Computed values

Cd3Te2S (P3m1) / r²SCAN+rVV10 / gap slope with pressure 15.6 meV/GPa / theoretical gap slope with log volume -0.73 eV / theoretical least direct gap slope with log volume -0.73 eV / hydrostatic bulk modulus 47.0 GPa
NaLi2CuF6 (R3) / r2SCAN / magnetic moment 0.20 μB per atom
IrFe2 (C2/m), 193Ir Mössbauer spectrum / r2SCAN / isomer shift against Ir metal (Ir) 0.54 mm/s
ZrTe2 (P63mc) / r²SCAN+rVV10 / shear modulus 15.5 GPa / Young's modulus 38.8 GPa / Poisson ratio 0.25 / density 6.06 g/cm³ / hydrostatic bulk modulus 24.2 GPa / universal anisotropy index 2.2; vs observed: ZrTe2 (P-3m1): density 6.38 g/cm³
Ce2Na5F12 (C2/m) / r²SCAN+U / formation energy -3.53 eV per atom
CdYLiCl6 (P-31c) / r²SCAN+rVV10 / field gradient Vzz (Li) -0.006 ×10²¹ V/m² / field gradient's asymmetry (Li) 0.00 / quadrupole coupling size (Li) 0.0055 MHz / highest NQR line (Li) 0.0028 MHz / field gradient Vzz (Y) 0.98 ×10²¹ V/m² / field gradient's asymmetry (Y) 0.00
AuCuY2 (P21/m) / r2SCAN / formation energy -0.60 eV per atom
NbScC (Pmmn) / r2SCAN / resistivity times mean free path along worst axis 79.9 ×10⁻¹⁶ Ω m²